Relaxed structures from a DFT study of Zn at the coincidence interface of Cu(111) with N-terminated wurtzite AlN(000-1)

They can include metastable forms and reference structures, such as a clean host or a free molecule. Learned potentials proposed many of the starting structures, and made any amorphous part.

A periodic cell (Al36Cu87N36Zn), relaxed in r2SCAN with the first 31 atoms held:
160
Lattice="8.849 2.1896 0 -6.3207 6.5687 0 0 0 24.7168" pbc="T T T"
N 1.268 1.197 20.802
N 4.221 1.946 20.802
N 7.165 2.668 20.793
N -0.849 3.388 20.788
N 2.096 4.128 20.802
N 5.052 4.867 20.788
N -2.939 5.585 20.788
N -0.002 6.317 20.793
N 2.95 7.044 20.793
Al 0.83 2.898 21.421
Al 3.788 3.657 21.421
Al -4.21 4.382 21.43
Al 6.73 4.368 21.43
Al -1.256 5.09 21.43
Al 1.677 5.837 21.444
Al -3.354 7.285 21.421
Al -0.411 8.023 21.444
Al 2.526 8.738 21.444
Cu -1.247 3.169 23.728
Cu 5.062 5.321 23.728
Cu -2.551 5.35 23.728
Cu -0.003 0.985 23.821
Cu 6.315 3.136 23.768
Cu 0.018 5.347 23.768
Cu 2.548 5.335 23.821
Cu -5.069 5.356 23.768
Cu -1.281 7.52 23.821
Cu 1.264 7.533 23.75
Cu 2.514 0.971 23.884
Cu 3.793 3.137 23.884
Cu 1.278 3.162 23.884
Cu -3.8 4.606 1.121
Cu -1.266 4.62 1.121
Cu 6.328 4.607 1.121
Cu -0.009 2.427 1.173
Cu 2.528 2.421 1.215
Cu 5.07 2.412 1.188
Cu 7.583 2.414 1.164
Cu 1.265 4.628 1.188
Cu 3.801 4.615 1.173
Cu -5.072 6.793 1.187
Cu -2.529 6.791 1.173
Cu 0.007 6.803 1.165
Cu 2.522 6.805 1.165
Cu -1.275 1.688 3.217
Cu 1.253 1.688 3.236
Cu 3.794 1.683 3.237
Cu 6.321 1.685 3.234
Cu -2.532 3.878 3.188
Cu -0.011 3.881 3.218
Cu 2.527 3.885 3.237
Cu 5.058 3.883 3.218
Cu -3.793 6.061 3.218
Cu -1.263 6.062 3.218
Cu 1.262 6.071 3.234
Cu 3.792 6.074 3.218
Cu 2.521 8.256 3.233
Cu -0.01 0.962 5.292
Cu 2.515 0.957 5.286
Cu 3.794 3.144 5.286
Cu 6.315 3.149 5.29
Cu -1.272 3.153 5.281
Cu 1.261 3.158 5.286
Cu -5.063 5.34 5.29
Cu -2.535 5.334 5.28
Cu -0.003 5.34 5.291
Cu 2.528 5.342 5.292
Cu 5.057 5.34 5.28
Cu -1.269 7.524 5.292
Cu 1.26 7.529 5.295
Cu 0.01 2.428 7.332
Cu 2.522 2.415 7.342
Cu -3.808 4.592 7.346
Cu -1.277 4.617 7.346
Cu 3.789 4.583 7.333
Cu 6.328 4.604 7.346
Cu -2.555 6.802 7.333
Cu 5.061 2.413 7.36
Cu 7.588 2.411 7.352
Cu 1.253 4.615 7.361
Cu -5.072 6.785 7.359
Cu -0.009 6.805 7.354
Cu 2.513 6.786 7.353
Cu -1.206 1.679 9.38
Cu 1.281 1.653 9.42
Cu 3.802 1.718 9.421
Cu -2.534 3.874 9.43
Cu -0.047 3.898 9.42
Cu 2.486 3.868 9.421
Cu 5.097 3.894 9.419
Cu -3.803 6.013 9.417
Cu 3.753 6.008 9.382
Cu -1.3 6.119 9.381
Cu 6.355 1.726 9.455
Cu 1.199 6.073 9.457
Cu 2.54 8.194 9.455
Cu 2.634 0.835 11.407
Cu 0.009 0.867 11.424
Cu 1.105 3.108 11.407
Cu 3.836 3.296 11.408
Cu -3.963 4.443 11.396
Cu 6.55 4.55 11.396
Cu -1.328 4.835 11.397
Cu 2.445 5.367 11.425
Cu -1.199 7.576 11.425
Zn 1.26 7.522 11.641
N 8.796 2.183 13.225
N 1.715 5.869 13.223
N -0.401 7.968 13.224
N 0.844 2.915 13.315
N 3.796 3.631 13.314
N -4.207 4.38 13.301
N 6.725 4.367 13.301
N -1.258 5.083 13.302
N -3.38 7.285 13.315
Al 1.253 1.205 13.862
Al 4.217 1.925 13.862
Al 7.122 2.678 13.861
Al -0.849 3.381 13.856
Al 2.112 4.132 13.862
Al 5.047 4.864 13.855
Al -2.937 5.585 13.856
Al 0.006 6.271 13.862
Al 2.982 7.071 13.861
N 1.255 1.2 15.771
N 4.221 1.93 15.771
N 7.151 2.658 15.765
N -0.845 3.387 15.777
N 2.106 4.134 15.771
N 5.05 4.859 15.777
N -2.944 5.587 15.777
N 0.011 6.307 15.765
N 2.949 7.057 15.765
Al 0.841 2.91 16.368
Al 3.793 3.638 16.368
Al 6.734 4.367 16.368
Al -1.261 5.091 16.368
Al 1.694 5.833 16.379
Al 4.638 6.564 16.368
Al -3.373 7.286 16.368
Al -0.422 8.007 16.379
Al 2.518 8.752 16.379
N 0.844 2.907 18.281
N 3.79 3.638 18.281
N 6.737 4.365 18.277
N -1.259 5.097 18.277
N 1.689 5.831 18.283
N 4.634 6.564 18.277
N -3.371 7.291 18.282
N -0.422 8.014 18.282
N 2.524 8.75 18.282
Al 1.264 1.204 18.887
Al 4.215 1.937 18.887
Al 7.159 2.666 18.886
Al -0.846 3.391 18.875
Al 2.105 4.126 18.887
Al 5.053 4.86 18.875
Al -2.945 5.585 18.875
Al 0.002 6.312 18.886
Al 2.951 7.048 18.886

A periodic cell (Al36Cu87N36Zn), relaxed in r2SCAN with the first 31 atoms held:
160
Lattice="8.849 2.1896 0 -6.3207 6.5687 0 0 0 24.7168" pbc="T T T"
N 1.268 1.197 20.802
N 4.221 1.946 20.802
N 7.165 2.668 20.793
N -0.849 3.388 20.788
N 2.096 4.128 20.802
N 5.052 4.867 20.788
N -2.939 5.585 20.788
N -0.002 6.317 20.793
N 2.95 7.044 20.793
Al 0.83 2.898 21.421
Al 3.788 3.657 21.421
Al -4.21 4.382 21.43
Al 6.73 4.368 21.43
Al -1.256 5.09 21.43
Al 1.677 5.837 21.444
Al -3.354 7.285 21.421
Al -0.411 8.023 21.444
Al 2.526 8.738 21.444
Cu -1.247 3.169 23.728
Cu 5.062 5.321 23.728
Cu -2.551 5.35 23.728
Cu -0.003 0.985 23.821
Cu 6.315 3.136 23.768
Cu 0.018 5.347 23.768
Cu 2.548 5.335 23.821
Cu -5.069 5.356 23.768
Cu -1.281 7.52 23.821
Cu 1.264 7.533 23.75
Cu 2.514 0.971 23.884
Cu 3.793 3.137 23.884
Cu 1.278 3.162 23.884
Cu -3.799 4.606 1.121
Cu -1.265 4.62 1.12
Cu 6.329 4.608 1.12
Cu -0.008 2.426 1.173
Cu 2.529 2.422 1.214
Cu 5.071 2.413 1.185
Cu 7.585 2.414 1.164
Cu 1.266 4.628 1.186
Cu 3.802 4.615 1.173
Cu -5.071 6.793 1.186
Cu -2.529 6.791 1.172
Cu 0.007 6.804 1.164
Cu 2.523 6.806 1.165
Cu -1.272 1.688 3.216
Cu 1.256 1.687 3.235
Cu 3.796 1.683 3.233
Cu 6.322 1.686 3.232
Cu -2.529 3.879 3.189
Cu -0.01 3.88 3.217
Cu 2.527 3.885 3.234
Cu 5.061 3.884 3.217
Cu -3.791 6.061 3.217
Cu -1.262 6.061 3.217
Cu 1.262 6.071 3.231
Cu 3.794 6.074 3.217
Cu 2.524 8.257 3.234
Cu -0.005 0.964 5.291
Cu 2.521 0.956 5.285
Cu 3.795 3.145 5.278
Cu -1.269 3.153 5.282
Cu 1.263 3.157 5.285
Cu 6.318 3.151 5.289
Cu -5.057 5.339 5.29
Cu -2.532 5.334 5.283
Cu -0.002 5.338 5.288
Cu 2.529 5.342 5.286
Cu 5.06 5.34 5.281
Cu -1.268 7.523 5.287
Cu 1.261 7.529 5.29
Cu 0.014 2.431 7.338
Cu 2.525 2.415 7.338
Cu 5.061 2.413 7.346
Cu 7.596 2.415 7.342
Cu 3.789 4.581 7.325
Cu -2.552 6.799 7.34
Cu -0.011 6.804 7.345
Cu 2.516 6.785 7.343
Cu -3.801 4.589 7.354
Cu -1.275 4.618 7.353
Cu 1.254 4.615 7.355
Cu 6.336 4.607 7.352
Cu -5.064 6.785 7.353
Cu 1.291 1.643 9.418
Cu -1.194 1.677 9.391
Cu 3.805 1.728 9.42
Cu 6.37 1.735 9.419
Cu -0.032 3.896 9.428
Cu 2.484 3.867 9.417
Cu 5.092 3.889 9.404
Cu -3.8 6.008 9.427
Cu 3.74 5.998 9.374
Cu -1.293 6.142 9.4
Cu 1.2 6.079 9.431
Cu 2.55 8.191 9.434
Cu -2.539 3.864 9.454
Cu 0.048 0.814 11.424
Cu 2.683 0.835 11.413
Cu 1.142 3.062 11.414
Cu 3.831 3.356 11.414
Cu -4.03 4.425 11.397
Cu 6.49 4.459 11.398
Zn -1.323 4.829 11.408
Cu 2.362 5.369 11.422
Cu -1.143 7.732 11.418
Cu 1.273 7.53 11.53
N 8.812 2.196 13.232
N 1.712 5.85 13.231
N -0.424 7.979 13.239
N 0.844 2.917 13.32
N 3.795 3.632 13.326
N -4.203 4.38 13.303
N 6.725 4.372 13.3
N -1.258 5.075 13.305
N -3.379 7.284 13.325
Al 7.128 2.668 13.836
Al 0.016 6.288 13.843
Al 2.968 7.073 13.833
Al 1.255 1.207 13.87
Al 4.212 1.927 13.876
Al -0.845 3.368 13.879
Al 2.111 4.133 13.873
Al 5.046 4.864 13.863
Al -2.945 5.587 13.872
N 1.257 1.203 15.78
N 4.217 1.932 15.784
N 7.151 2.659 15.756
N -0.845 3.387 15.786
N 2.105 4.132 15.781
N 5.05 4.859 15.781
N -2.942 5.586 15.783
N 0.008 6.307 15.756
N 2.948 7.056 15.754
Al 0.843 2.909 16.377
Al 3.792 3.639 16.374
Al 6.733 4.362 16.368
Al -1.259 5.094 16.371
Al 1.692 5.836 16.371
Al 4.632 6.564 16.366
Al -3.374 7.286 16.375
Al -0.421 8.008 16.371
Al 2.517 8.75 16.37
N 0.844 2.908 18.288
N 3.789 3.639 18.287
N 6.737 4.365 18.279
N -1.259 5.097 18.28
N 1.688 5.832 18.28
N 4.633 6.564 18.277
N -3.371 7.29 18.287
N -0.421 8.014 18.28
N 2.523 8.749 18.279
Al 1.263 1.203 18.886
Al 4.216 1.937 18.885
Al 7.16 2.665 18.883
Al -0.847 3.391 18.875
Al 2.104 4.128 18.886
Al 5.053 4.861 18.875
Al -2.945 5.585 18.875
Al 0.002 6.313 18.884
Al 2.95 7.049 18.883

A periodic cell (Al36Cu87N36Zn), relaxed in r2SCAN with the first 31 atoms held:
160
Lattice="8.849 2.1896 0 -6.3207 6.5687 0 0 0 24.7168" pbc="T T T"
N 1.268 1.197 20.802
N 4.221 1.946 20.802
N 7.165 2.668 20.793
N -0.849 3.388 20.788
N 2.096 4.128 20.802
N 5.052 4.867 20.788
N -2.939 5.585 20.788
N -0.002 6.317 20.793
N 2.95 7.044 20.793
Al 0.83 2.898 21.421
Al 3.788 3.657 21.421
Al -4.21 4.382 21.43
Al 6.73 4.368 21.43
Al -1.256 5.09 21.43
Al 1.677 5.837 21.444
Al -3.354 7.285 21.421
Al -0.411 8.023 21.444
Al 2.526 8.738 21.444
Cu -1.247 3.169 23.728
Cu 5.062 5.321 23.728
Cu -2.551 5.35 23.728
Cu -0.003 0.985 23.821
Cu 6.315 3.136 23.768
Cu 0.018 5.347 23.768
Cu 2.548 5.335 23.821
Cu -5.069 5.356 23.768
Cu -1.281 7.52 23.821
Cu 1.264 7.533 23.75
Cu 2.514 0.971 23.884
Cu 3.793 3.137 23.884
Cu 1.278 3.162 23.884
Cu -3.801 4.601 1.12
Cu -1.266 4.615 1.121
Cu 6.328 4.602 1.121
Cu -0.009 2.421 1.173
Cu 2.528 2.416 1.214
Cu 5.07 2.408 1.187
Cu 7.583 2.409 1.164
Cu 1.265 4.622 1.187
Cu 3.8 4.61 1.174
Cu -5.072 6.787 1.185
Cu -2.529 6.785 1.172
Cu 0.006 6.798 1.165
Cu 2.522 6.8 1.164
Cu -1.275 1.679 3.216
Cu 1.254 1.677 3.235
Cu 3.794 1.673 3.236
Cu 6.32 1.676 3.234
Cu -2.532 3.869 3.188
Cu -0.012 3.87 3.218
Cu 2.526 3.874 3.236
Cu 5.058 3.874 3.219
Cu -3.793 6.051 3.216
Cu -1.263 6.052 3.217
Cu 1.262 6.062 3.232
Cu 3.792 6.064 3.217
Cu 2.521 8.247 3.231
Cu -0.011 0.949 5.289
Cu 2.516 0.943 5.284
Cu -1.272 3.14 5.282
Cu 1.26 3.141 5.285
Cu 3.793 3.128 5.285
Cu 6.315 3.135 5.29
Cu -5.062 5.326 5.286
Cu -2.535 5.32 5.279
Cu -0.002 5.325 5.289
Cu 2.529 5.324 5.287
Cu 5.057 5.324 5.281
Cu -1.268 7.509 5.291
Cu 1.26 7.515 5.295
Cu 0.009 2.409 7.335
Cu 2.517 2.396 7.349
Cu 7.59 2.395 7.35
Cu -3.808 4.573 7.34
Cu -1.278 4.604 7.345
Cu 3.788 4.559 7.333
Cu -2.556 6.787 7.333
Cu 2.515 6.758 7.342
Cu 5.061 2.394 7.357
Cu 1.253 4.59 7.358
Cu 6.333 4.587 7.351
Cu -5.072 6.769 7.351
Cu -0.008 6.786 7.353
Cu -1.199 1.645 9.4
Cu 1.279 1.614 9.434
Cu 3.803 1.704 9.428
Cu 6.359 1.703 9.444
Cu 2.487 3.849 9.433
Cu -2.537 3.856 9.432
Cu -0.065 3.883 9.415
Cu 5.105 3.871 9.413
Cu -3.803 5.991 9.406
Cu 1.201 6.04 9.446
Cu 3.76 5.981 9.376
Cu -1.299 6.115 9.384
Cu 2.536 8.147 9.419
Cu 0.048 0.706 11.413
Cu 2.67 0.766 11.412
Zn 1.061 3.085 11.42
Cu 3.864 3.317 11.416
Cu -3.979 4.45 11.396
Cu 6.546 4.548 11.398
Cu -1.375 4.855 11.4
Cu 2.457 5.38 11.43
Cu -1.182 7.62 11.431
Cu 1.217 7.45 11.538
N 8.819 2.207 13.246
N 1.718 5.855 13.223
N -0.421 7.98 13.23
N 0.85 2.934 13.334
N 3.791 3.635 13.321
N -4.207 4.384 13.3
N 6.727 4.375 13.3
N -1.261 5.086 13.302
N -3.383 7.294 13.324
Al 7.128 2.671 13.83
Al 0.012 6.285 13.836
Al 2.968 7.081 13.837
Al 1.256 1.214 13.882
Al 4.215 1.93 13.873
Al -0.856 3.389 13.871
Al 2.12 4.15 13.893
Al 5.048 4.868 13.857
Al -2.94 5.591 13.861
N 1.258 1.211 15.785
N 4.218 1.936 15.781
N 7.151 2.662 15.753
N -0.844 3.391 15.783
N 2.108 4.138 15.79
N 5.05 4.863 15.778
N -2.945 5.592 15.78
N 0.011 6.311 15.755
N 2.948 7.061 15.756
Al 8.837 2.186 16.369
Al 0.84 2.916 16.381
Al 3.796 3.642 16.377
Al 6.734 4.367 16.364
Al -1.26 5.099 16.366
Al 1.692 5.843 16.376
Al 4.634 6.568 16.364
Al -3.372 7.29 16.375
Al -0.419 8.011 16.369
N 0.844 2.911 18.29
N 3.791 3.641 18.288
N 6.737 4.367 18.276
N -1.259 5.1 18.277
N 1.688 5.835 18.283
N 4.633 6.566 18.276
N -3.371 7.293 18.287
N -0.421 8.016 18.279
N 2.524 8.752 18.279
Al 1.263 1.205 18.886
Al 4.217 1.939 18.886
Al 7.16 2.667 18.882
Al -0.847 3.394 18.874
Al 2.105 4.131 18.887
Al 5.055 4.863 18.874
Al -2.945 5.587 18.874
Al 0.001 6.315 18.883
Al 2.951 7.052 18.883

A periodic cell (Al36Cu88N36Zn), relaxed in r2SCAN with the first 31 atoms held:
161
Lattice="8.849 2.1896 0 -6.3207 6.5687 0 0 0 24.7168" pbc="T T T"
N 1.268 1.197 20.802
N 4.221 1.946 20.802
N 7.165 2.668 20.793
N -0.849 3.388 20.788
N 2.096 4.128 20.802
N 5.052 4.867 20.788
N -2.939 5.585 20.788
N -0.002 6.317 20.793
N 2.95 7.044 20.793
Al 0.83 2.898 21.421
Al 3.788 3.657 21.421
Al -4.21 4.382 21.43
Al 6.73 4.368 21.43
Al -1.256 5.09 21.43
Al 1.677 5.837 21.444
Al -3.354 7.285 21.421
Al -0.411 8.023 21.444
Al 2.526 8.738 21.444
Cu -1.247 3.169 23.728
Cu 5.062 5.321 23.728
Cu -2.551 5.35 23.728
Cu -0.003 0.985 23.821
Cu 6.315 3.136 23.768
Cu 0.018 5.347 23.768
Cu 2.548 5.335 23.821
Cu -5.069 5.356 23.768
Cu -1.281 7.52 23.821
Cu 1.264 7.533 23.75
Cu 2.514 0.971 23.884
Cu 3.793 3.137 23.884
Cu 1.278 3.162 23.884
Cu -3.842 4.587 1.117
Cu -1.307 4.601 1.118
Cu 6.285 4.589 1.119
Cu -0.05 2.409 1.167
Cu 2.487 2.402 1.212
Cu 5.028 2.394 1.186
Cu 7.541 2.395 1.159
Cu 1.223 4.609 1.185
Cu 3.758 4.596 1.173
Cu -5.114 6.774 1.178
Cu -2.57 6.772 1.17
Cu -0.035 6.783 1.163
Cu 2.48 6.786 1.16
Cu 3.714 1.648 3.232
Cu 6.241 1.649 3.228
Cu -1.356 1.653 3.206
Cu 1.173 1.65 3.229
Cu -2.613 3.844 3.185
Cu -0.092 3.846 3.212
Cu 2.445 3.848 3.233
Cu 4.977 3.848 3.217
Cu -3.874 6.026 3.209
Cu -1.344 6.027 3.21
Cu 1.182 6.036 3.228
Cu 3.711 6.038 3.211
Cu 2.441 8.22 3.224
Cu -0.133 0.908 5.279
Cu 2.401 0.903 5.278
Cu -1.39 3.098 5.272
Cu 1.139 3.097 5.278
Cu 3.674 3.092 5.28
Cu 6.198 3.097 5.279
Cu -2.651 5.284 5.271
Cu -0.121 5.288 5.278
Cu 2.411 5.285 5.281
Cu 4.939 5.286 5.275
Cu -1.387 7.472 5.283
Cu 1.139 7.476 5.288
Cu 3.667 7.474 5.277
Cu -0.155 2.347 7.336
Cu 2.364 2.348 7.334
Cu 7.423 2.345 7.348
Cu 4.901 2.35 7.344
Cu -3.963 4.532 7.325
Cu -1.427 4.549 7.328
Cu 1.095 4.534 7.334
Cu 3.637 4.521 7.329
Cu 6.176 4.532 7.343
Cu -5.234 6.721 7.328
Cu -2.704 6.736 7.336
Cu -0.174 6.731 7.345
Cu 2.351 6.71 7.334
Cu -1.402 1.571 9.436
Cu 1.099 1.563 9.41
Cu 3.608 1.643 9.414
Cu 6.138 1.612 9.424
Cu -2.74 3.82 9.372
Cu -0.232 3.774 9.402
Cu 2.305 3.8 9.401
Cu 4.891 3.826 9.412
Cu 3.579 5.946 9.375
Cu -4.013 5.955 9.383
Cu -1.517 6.012 9.406
Cu 0.997 5.956 9.419
Cu 2.337 8.096 9.4
Cu -0.031 0.618 11.426
Cu 2.487 0.744 11.4
Cu -1.679 3.036 11.398
Cu 0.977 2.989 11.413
Cu 3.582 3.219 11.412
Cu -4.087 4.461 11.354
Cu -0.484 5.17 11.426
Cu 2.253 5.331 11.403
Zn 6.093 3.096 11.508
Cu 1.023 7.391 11.479
Cu -1.422 7.487 11.458
N 5.955 1.482 13.249
N -2.079 2.174 13.219
N 0.037 0.033 13.299
N 3.838 3.643 13.307
N -4.149 4.394 13.268
N -1.174 5.108 13.282
N 1.753 5.871 13.254
N -3.307 7.302 13.286
N 0.898 2.926 13.356
Al 5.086 4.884 13.833
Al -2.874 5.593 13.818
Al 3.024 7.086 13.826
Al 1.326 1.224 13.885
Al 4.25 1.955 13.899
Al 7.228 2.689 13.918
Al -0.791 3.401 13.874
Al 2.155 4.153 13.878
Al 0.066 6.327 13.878
N 1.308 1.216 15.791
N 4.255 1.945 15.79
N 7.193 2.682 15.793
N -0.816 3.398 15.777
N 2.143 4.149 15.785
N 5.092 4.867 15.755
N -2.901 5.598 15.752
N 0.045 6.336 15.774
N 2.989 7.066 15.754
Al -2.085 2.197 16.389
Al 0.879 2.922 16.376
Al 3.828 3.657 16.377
Al -4.174 4.387 16.352
Al -1.226 5.11 16.366
Al 1.732 5.852 16.379
Al -6.28 6.569 16.381
Al -3.331 7.289 16.382
Al -0.387 8.028 16.398
N -2.094 2.186 18.285
N 0.862 2.915 18.285
N 3.811 3.648 18.285
N -4.193 4.381 18.267
N -1.239 5.105 18.273
N 1.708 5.84 18.283
N -6.303 6.566 18.283
N -3.347 7.294 18.288
N -0.401 8.024 18.291
Al 1.284 1.21 18.89
Al 4.233 1.945 18.893
Al 7.182 2.673 18.891
Al -0.827 3.401 18.882
Al 2.122 4.135 18.889
Al 5.07 4.87 18.883
Al -2.926 5.589 18.88
Al 0.021 6.319 18.889
Al 2.972 7.054 18.886

A periodic cell (Al36Cu87N36Zn), relaxed in r2SCAN with the first 31 atoms held:
160
Lattice="8.849 2.1896 0 -6.3207 6.5687 0 0 0 24.7168" pbc="T T T"
N 1.268 1.197 20.802
N 4.221 1.946 20.802
N 7.165 2.668 20.793
N -0.849 3.388 20.788
N 2.096 4.128 20.802
N 5.052 4.867 20.788
N -2.939 5.585 20.788
N -0.002 6.317 20.793
N 2.95 7.044 20.793
Al 0.83 2.898 21.421
Al 3.788 3.657 21.421
Al -4.21 4.382 21.43
Al 6.73 4.368 21.43
Al -1.256 5.09 21.43
Al 1.677 5.837 21.444
Al -3.354 7.285 21.421
Al -0.411 8.023 21.444
Al 2.526 8.738 21.444
Cu -1.247 3.169 23.728
Cu 5.062 5.321 23.728
Cu -2.551 5.35 23.728
Cu -0.003 0.985 23.821
Cu 6.315 3.136 23.768
Cu 0.018 5.347 23.768
Cu 2.548 5.335 23.821
Cu -5.069 5.356 23.768
Cu -1.281 7.52 23.821
Cu 1.264 7.533 23.75
Cu 2.514 0.971 23.884
Cu 3.793 3.137 23.884
Cu 1.278 3.162 23.884
Cu -3.798 4.607 1.121
Cu -1.264 4.621 1.122
Cu 6.33 4.609 1.12
Cu -0.007 2.428 1.173
Cu 2.53 2.423 1.214
Cu 5.072 2.414 1.186
Cu 7.585 2.415 1.164
Cu 1.267 4.629 1.187
Cu 3.803 4.616 1.174
Cu -5.07 6.794 1.186
Cu -2.528 6.792 1.173
Cu 0.008 6.804 1.164
Cu 2.525 6.806 1.165
Cu -1.271 1.691 3.216
Cu 1.258 1.691 3.236
Cu 3.798 1.686 3.236
Cu 6.324 1.687 3.231
Cu -2.528 3.881 3.189
Cu -0.007 3.882 3.218
Cu 2.53 3.888 3.237
Cu 5.062 3.886 3.217
Cu -3.789 6.063 3.218
Cu -1.26 6.065 3.218
Cu 1.265 6.073 3.232
Cu 3.796 6.076 3.218
Cu 2.525 8.259 3.232
Cu -0.002 0.967 5.287
Cu 2.523 0.961 5.286
Cu -1.266 3.156 5.282
Cu 1.268 3.161 5.288
Cu 3.8 3.15 5.284
Cu 6.321 3.153 5.286
Cu -5.056 5.345 5.29
Cu -2.53 5.338 5.283
Cu 0.001 5.342 5.288
Cu 2.533 5.347 5.292
Cu 5.062 5.343 5.281
Cu -1.264 7.528 5.289
Cu 1.265 7.533 5.293
Cu 0.02 2.432 7.332
Cu 2.534 2.421 7.343
Cu 7.599 2.42 7.342
Cu -3.803 4.596 7.349
Cu -1.271 4.621 7.348
Cu 3.794 4.589 7.335
Cu 6.335 4.607 7.346
Cu -2.545 6.808 7.339
Cu -0.005 6.809 7.346
Cu 5.068 2.418 7.356
Cu 1.259 4.622 7.36
Cu -5.059 6.793 7.354
Cu 2.519 6.793 7.352
Cu -1.197 1.687 9.381
Cu 1.295 1.661 9.42
Cu 3.818 1.728 9.431
Cu 6.383 1.733 9.433
Cu -2.532 3.875 9.431
Cu -0.038 3.9 9.418
Cu 2.487 3.875 9.419
Cu 5.1 3.899 9.421
Cu -3.792 6.017 9.421
Cu 3.749 6.013 9.389
Cu -1.286 6.116 9.386
Cu 2.56 8.213 9.436
Cu 1.208 6.084 9.451
Cu 2.652 0.848 11.415
Cu 0.019 0.871 11.423
Cu 1.102 3.104 11.413
Cu 3.817 3.332 11.413
Cu -3.969 4.436 11.398
Cu 6.54 4.535 11.395
Cu -1.328 4.801 11.398
Cu 2.394 5.359 11.431
Zn -1.129 7.59 11.44
Cu 1.377 7.532 11.539
N 8.804 2.188 13.22
N 1.717 5.85 13.233
N 0.844 2.912 13.32
N 3.795 3.625 13.323
N -4.204 4.378 13.302
N 6.723 4.365 13.298
N -1.257 5.086 13.295
N -3.381 7.286 13.323
N -0.442 7.968 13.254
Al 7.122 2.664 13.834
Al 2.972 7.07 13.839
Al 1.248 1.202 13.867
Al 4.197 1.929 13.904
Al -0.851 3.38 13.855
Al 2.111 4.129 13.872
Al 5.045 4.862 13.858
Al -2.938 5.585 13.86
Al 0.018 6.273 13.852
N 1.253 1.199 15.777
N 4.213 1.93 15.797
N 7.148 2.654 15.752
N -0.847 3.386 15.775
N 2.105 4.13 15.781
N 5.048 4.857 15.779
N -2.944 5.587 15.779
N 0.009 6.306 15.763
N 2.947 7.056 15.756
Al 0.838 2.908 16.37
Al 3.791 3.641 16.38
Al 6.733 4.362 16.362
Al -1.261 5.091 16.367
Al 1.693 5.834 16.374
Al 4.634 6.563 16.363
Al -3.379 7.282 16.379
Al -0.421 8.005 16.377
Al 2.513 8.748 16.371
N 0.842 2.906 18.284
N 3.789 3.639 18.289
N 6.737 4.364 18.275
N -1.26 5.096 18.278
N 1.688 5.831 18.282
N 4.633 6.563 18.276
N -3.374 7.288 18.289
N -0.422 8.013 18.283
N 2.522 8.748 18.279
Al 1.261 1.203 18.886
Al 4.215 1.936 18.886
Al 7.159 2.665 18.884
Al -0.848 3.39 18.874
Al 2.103 4.127 18.886
Al 5.054 4.861 18.874
Al -2.946 5.583 18.875
Al 0.001 6.311 18.884
Al 2.95 7.048 18.883
